A surface Ga atom (bonded to 5 O; 1.7 Å below the adsorbate-free surface's top heavy atom) beside intact adsorbed hexafluoroacetylacetone (enol) on bare β-Ga2O3(010) (coverage 0.73 per nm²) was studied in PBEsol ΔSCF on r²SCAN+rVV10 geometries (remark: its lab check passed, but had no case like this; the surface is metastable, as it has a lower form; at best metastable, as a reacted form is lower; a bond of the surface opens), where its Ga 2p3/2 binding energy shift relative to the substrate peak equals 0.02 eV. A surface Ga atom (bonded to 3 N, and to Cl of the adsorbate; 1.9 Å below the adsorbate-free surface's top heavy atom) beside reacted SiMe3Cl (split into C3H10OSi (with OH from the slab, with no bond to the surface) and Cl (on Ga)) on GaN(0001) slab with a mixed top termination of 75% Ga–OH and 25% Ga–H2O (at a coverage of 0.95/nm²) was studied in r²SCAN ΔSCF on r²SCAN+rVV10 geometries (remark: its lab check passed, but had no case like this; the slab has an unscreened polarization field; the surface is metastable, as it has a lower form; the slab's own field lowers the top's lines by roughly 0.2 eV against the substrate's; other products may be lower), where its Ga 2p3/2 binding energy shift relative to the substrate peak equals 0.12 eV and its initial-state contribution to the Ga 2p3/2 core-level shift relative to the substrate peak equals -0.02 eV.